DD-PBE0 on HSE06 geometries predicts that interstitial Rh in wurtzite GaN [P63mc] (charge +1, spin 1, about C3v symmetry, nucleus: Ga with 4 N at 1.92 to 2.02 Å and 1 Rh at 2.60 Å, 2.6 Å from the atom with the most spin, mean of 3 alike) has a C_Q(⁶⁹Ga) of -18.1 MHz and a local spin population from Voronoi analysis of -0.004 electrons. ωB97M-V//ωB97X-D3(BJ) gives the gas-phase dissociation SiF3(hmds)⁻ → SiF2(hmds)⁻ + F (hmds: bis(trimethylsilyl)amido) (remark: not checked against measurements; the ion is at best metastable; a dipole-bound anion wouldn't show in this basis) a dissociation energy at 0 K of 4.15 eV. r2SCAN+rVV10 predicts that a bilayer of GaSe-type Ga2SSe (S-Ga-Ga-Se from the bottom) on GaS in AbbA CbbC stacking (sites lettered from the bottom, anions in capitals, strained to a common lattice) (remark: not checked against measurements) has a total energy relative to AbbA BaaB stacking of 2.48 meV per unit cell, a vertical distance between the nearest atomic planes of adjacent layers of 3.164 Å, a potential step (top vacuum minus bottom vacuum) of 214.9 mV, an interlayer shear mode of rigid layers of 15.5 cm-1, an ω_LBM (rigid layers) of 27.3 cm-1 and a net electron gain of the top layer from the bottom layer of 0.01 ×10¹² cm⁻². r²SCAN gives an O vacancy next to Y on the Hf site (V_O–Y_Hf) in zircon-type HfSiO4 (charge -1, atom: Y with 7 O at 2.22 to 2.40 Å, part of the defect) a ground-state q_Bader(Y) of 2.24 e. r2SCAN+rVV10//rev-vdW-DF2 gives iPr-dad adsorbed on Ni/Si-terminated NiSi(010) (axes b < a < c) (iPr-dad: 1,4-diisopropyl-1,4-diazabutadiene) (remark: the same calculation in rev-vdW-DF2 missed its lab check) an E_ad (negative = bound) of -3.74 eV and a formation energy relative to CH4(g), NH3(g) and H2(g) of 5.66 eV. PBE0-D3(BJ)//ωB97X-D3(BJ) gives the gas-phase dissociative electron attachment e⁻ + SiCl3(hmds) → SiCl3⁻ + hmds (hmds: bis(trimethylsilyl)amido) (remark: not checked against measurements) an E_th (thermochemical, 0 K) of 1.85 eV. ωB97M-V//r2SCAN+rVV10 gives the etch reaction MgCl2(s) + 2 PF3(g) → MgCl2(PF3)2(g) of periodic bulk crystal of MgCl2 [R-3m] (remark: only r2SCAN+rVV10 has a lab check's verdict) an overall reaction energy per removed atom of 2.19 eV. r2SCAN+rVV10//rev-vdW-DF2 gives the surface reaction RhCl(CO)2* → Rh(CO)2* + Cl* over MnP-structured RhSi(011), Si-terminated, axes b < a < c, with a preadsorbed Rh density of 20.2 per nm² (1.58 nm² cell) (remark: the same calculation in rev-vdW-DF2 missed its lab check on clean surfaces' barriers; the surface itself rearranges) a TS energy vs. gas-phase reactant of -5.36 eV.